DFT results

Q: What does r²SCAN+rVV10 give for Al_Ti (q = 0) in tetragonal Ti2TaNi2Al5 (P4/mbm) (40-atom host supercell, chemical potentials taken from the elemental phases)?
A: The formation energy is 0.6 eV.